DFT results

Au$_{2}$MgSr$_{8}$ (space group C2/m) by DFT-r2SCAN (remark: elastically unstable) → ρ$_{calc}$ 4.09 g/cm3
Pd$_{2}$RhTi$_{2}$ (space group Cmcm) by DFT-r2SCAN (remark: elastically unstable) → ρ$_{calc}$ 9.08 g/cm3
HfGaInF$_{6}$ (space group C2) by DFT-r2SCAN → ρ$_{calc}$ 4.45 g/cm3
SbS$_{2}$O$_{8}$ (space group P$\bar{3}$m1) by r2SCAN+rVV10 → ρ$_{calc}$ 3.60 g/cm3
CrMn2Fe5 (space group I4/mmm) by DFT-r2SCAN → ρ$_{calc}$ 7.43 g/cm3
ordered LaPd$_{2}$Ga$_{0.5}$Al$_{1.5}$ (space group P$\bar{4}$m2) by DFT-r2SCAN → ρ$_{calc}$ 7.20 g/cm3
GaYS$_{3}$ (space group Ama2) by r2SCAN+rVV10 (remark: elastically unstable) → ρ$_{calc}$ 3.34 g/cm3
Sn$_{4}$In$_{2}$Mg$_{5}$ (space group P2/m) by DFT-r2SCAN → ρ$_{calc}$ 4.98 g/cm3
Sn (space group P63/mmc) by DFT-r2SCAN → ρ$_{calc}$ 7.26 g/cm3; vs measured: Sn (β (white), I41/amd): density 7.31 g/cm³ (293 K)
ScMgCo4 (space group F-43m) by DFT-r2SCAN → ρ$_{calc}$ 6.27 g/cm3
SrAs$_{2}$O$_{4}$ (space group C2) by r2SCAN+rVV10 (remark: elastically unstable) → ρ$_{calc}$ 4.08 g/cm3
AgScC$_{2}$O$_{6}$ (space group C2/c) by DFT-r2SCAN → ρ$_{calc}$ 4.10 g/cm3
Rb2CuF6 (space group I4/mmm) by DFT-r2SCAN → ρ$_{calc}$ 3.86 g/cm3
cubic double perovskite WMnSr$_{2}$O$_{6}$ by r2SCAN+U → ρ$_{calc}$ 6.48 g/cm3; vs measured: density 6.59 g/cm³ (cubic, (NH4)3FeF6 type, calculated from lattice constant)
IrZnBaO$_{5}$ (space group C2/c) by DFT-r2SCAN → ρ$_{calc}$ 7.08 g/cm3
Ag2Mo3O10 (space group C2/m) by DFT-r2SCAN → ρ$_{calc}$ 4.76 g/cm3
La3Rh7Ir2 (space group R-3m) by DFT-r2SCAN → ρ$_{calc}$ 11.6 g/cm3
Rh$_{4}$NiFe$_{3}$ (space group Pmmm) by DFT-r2SCAN → ρ$_{calc}$ 10 g/cm3
VUBa$_{3}$S$_{6}$ (space group R$\bar{3}$c) by r2SCAN+rVV10 → ρ$_{calc}$ 5.26 g/cm3
TiCr$_{4}$CuSe$_{8}$ (space group F$\bar{4}$3m) by DFT-r2SCAN → ρ$_{calc}$ 5.38 g/cm3
MgSe (space group P4$_{2}$/mnm) by r2SCAN+rVV10 (remark: elastically unstable) → ρ$_{calc}$ 3.16 g/cm3; vs measured: MgSe (rock salt, Fm-3m): density 4.2 g/cm³
MoW$_{2}$Te$_{2}$Se$_{4}$ (space group P3m1) by r2SCAN+rVV10 → ρ$_{calc}$ 8.33 g/cm3
Sr2Pd4ZnIn3 (space group P-4m2) by DFT-r2SCAN → ρ$_{calc}$ 7.39 g/cm3
GeTe$_{3}$ (space group Pmm2) by r2SCAN+rVV10 → ρ$_{calc}$ 6.29 g/cm3
YLa$_{2}$Ca$_{2}$ (space group P$\bar{3}$m1) by DFT-r2SCAN → ρ$_{calc}$ 3.77 g/cm3
Sn$_{2}$In$_{6}$Zn (space group C2/m) by DFT-r2SCAN → ρ$_{calc}$ 7.18 g/cm3
GaIn$_{4}$Ag$_{3}$Sr$_{2}$ (space group P$\bar{4}$m2) by DFT-r2SCAN → ρ$_{calc}$ 6.77 g/cm3
SrLa3Co (space group Cmmm) by DFT-r2SCAN → ρ$_{calc}$ 5.09 g/cm3
CeRu2Ge2 (space group I4/mmm) by DFT-r2SCAN → ρ$_{calc}$ 8.87 g/cm3
SnHfCaBaO$_{6}$ (space group F$\bar{4}$3m) by DFT-r2SCAN → ρ$_{calc}$ 6.86 g/cm3
Hf3Co2IrGa3 (space group P-62m) by DFT-r2SCAN → ρ$_{calc}$ 12.4 g/cm3
CoFeMg$_{2}$La$_{6}$ (space group R3m) by DFT-r2SCAN → ρ$_{calc}$ 5.35 g/cm3